Simulation summary

Crystal & Space group & Case & Method & Result \\
\hline
Mn3Co2Ge3 & P63/mcm & - & MACE-MPA-0 (machine-learned potential) & elastic modulus C44 48.24 GPa; highest Γ-point phonon frequency of the simulation cell 319.7 cm⁻¹; polycrystalline Poisson's ratio ν (Hill average) 0.253; v_L (polycrystal) 5.066 km/s; v_t (polycrystal) 2.915 km/s; Θ_D (elastic) 411.6 K \\
RbLuO2 & P6_3/mmc & neutral Rb vacancy (V_Rb), 32-atom host supercell, chemical potentials taken from the elemental phases & r2SCAN+D3(BJ) & formation enthalpy 3.3 eV \\